DFT results

Q: What does MACE-MPA-0 (machine-learned potential) give for Sc₃RuGa₂Al₃ [P6̄2m]?
A: The formation enthalpy is -0.65 eV/atom.

Task: estimate the GGA-PBEsol result for Ru incorporated on the Co sublattice (Ru(Co)) (site 3 of 4) in Ir₃Co₄ [R3m] (25% Ru).
Answer: near-Fermi-level density of states (DOS, window half-width ≈ 0.4 eV) 1.199 states/eV per atom, spin polarisation in the vicinity of the Fermi level -19.37 %, total spin moment ms of the cell 4.751 μB and largest single-site spin moment (m_max) 1.638 μB

Task: estimate the GGA-PBEsol result for Ba incorporated on the Fr sublattice (Ba(Fr)) (next to 3 Cl and 3 H) in Fr₃HCl₂ [P3̄m1] (1 in 12) (remark: doubtful: the moment doesn't fit the electron count, so bands are partly filled on this k-mesh).
Answer: calculated max. energy gap near EF 2.248 eV and calculated energy separation between the highest filled and lowest empty states 0.000 eV

Task: estimate the MACE-MPA-0 (machine-learned potential) result for the neutral Se vacancy (V(Se)) (next to 2 Cd and 2 Zn) in Mg₂CdZn₂Se₅ [I4̄m2] (30-atom cell, from the pure elements).
Answer: defect formation energy 2.83 eV

Q: What does HSE give for Pt incorporated on the Au sublattice (Pt(Au)) (site 2 of 3) in YPd₄Au₃ [Pmma] (1 in 12)?
A: The near-Fermi-level density of states (DOS, window half-width ≈ 0.4 eV) is 0.257 states/eV per atom.

Q: What does r²SCAN give for Ca₂CuSb [I4/mmm] (remark: doubtful: the gap is so narrow that the bands may be crossed or inverted)?
A: The calculated band gap is 0.09 eV.

Task: estimate the r²SCAN result for LaNi₂In(112̄0) surface [R3̄m] (11.1 Å film).
Answer: calculated band gap 0.00 eV

Task: estimate the vdW-DF-cx result for MnFeGe(100) surface [Pnma] (12.8 Å film).
Answer: work function Φ 3.46 eV

Q: What does rev-vdW-DF2 give for CaAu2GaAl [P4/nmm]?
A: The near-Fermi-level density of states (DOS, window half-width ≈ 0.2 eV) is 0.431 states/eV per atom.

Q: What does r²SCAN give for NpIr₂Si₂ [P4/nmm] (remark: not the ground state)?
A: The near-Fermi-level density of states (DOS, window half-width ≈ 0.4 eV) is 0.811 states/eV per atom, the spin polarisation in the vicinity of the Fermi level is 45.64 % and the largest single-site spin moment (m_max) is 3.473 μB.

Q: What does r²SCAN give for HfZr₃NbN₅(110) surface [I4mm] (4.5 Å film)?
A: The near-Fermi-level density of states (DOS, window half-width ≈ 0.2 eV) is 0.472 states/eV per atom.

Q: What does DFT-LDA give for a neutral Rh-on-Cu antisite in RhPdCuIn [F-43m] (32-atom cell, from the pure elements) (remark: doubtful)?
A: The defect formation energy is 1.12 eV.